First-principles data

| crystal | space group | observed | theory | result |
|---|---|---|---|---|
| zinc oxide (ZnO$_{2}$) | I4$_{1}$/amd, No. 141 | ZnO2 (cubic, Pa-3): density = 5.6 g/cm³ (X-ray density, Z = 4) | r2SCAN | theoretical density 4.608 g/cm3; avg. NN distance r$_{NN}$ 1.893 Å; lattice parameter a 3.834 Å; cell parameter along the c axis 9.552 Å; minimum nearest-neighbour distance for Zn 1.893 Å |
| HgB$_{4}$O$_{7}$ | Cmcm, No. 63 | - | PBEsol | theoretical density 5.888 g/cm3; avg. NN distance r$_{NN}$ 1.529 Å; lattice parameter a 11.04 Å; unit-cell parameter b 6.824 Å; cell parameter along the c axis 5.329 Å; average distance from the Hg site to its 5 nearest neighbors 2.283 Å |
| Fe3Al2Sn | P-3m1 | - | PBEsol | theoretical density 7.520 g/cm3; avg. NN distance r$_{NN}$ 2.471 Å; lattice parameter a 4.129 Å; cell parameter along the c axis 5.087 Å; average distance from the Sn site to its 8 nearest neighbors 2.541 Å |
| Li2CdSiTe4 | P1 | - | PBEsol | theoretical density 4.705 g/cm3; avg. NN distance r$_{NN}$ 2.603 Å; lattice parameter a 6.802 Å; unit-cell parameter b 6.910 Å; cell parameter along the c axis 10.02 Å; average distance from the Cd site to its 3 nearest neighbors 2.806 Å |